Calculated properties

| Crystal | Case | Theory | Mean interatomic distance of the Si-W bonds to the surface [angstrom] | Mean Bader charge of the largest adsorbed fragment of a molecule [e] | μ$_{cell}$(inhibited) − μ$_{cell}$(uninhibited), positive for the positive end outward [e Å] |
|---|---|---|---|---|---|
| clean W(110) | full inhibitor layer of trichloro(propyl)silane (bound by Si(nPr)Cl3 → SiC3H7* + 3 Cl*), surface cell area 1.48 nm², 1.3 molecules nm⁻² | r2SCAN+rVV10 | 2.63 | -0.21 | 0.72 |